## single-layer SnS-type Si2SSe with upper Si/S and lower Si/Se atoms, lowest-energy structure from a 2×2 supercell search, polar-phase lattice, space group P1
r2SCAN+rVV10 results
remark: not checked against measurements; only roughly relaxed, and may have returned to the polar or another known form
magnitude of the electrostatic potential step across it: 0.09 V
thickness d (outermost atomic plane to outermost atomic plane): 4.36 Å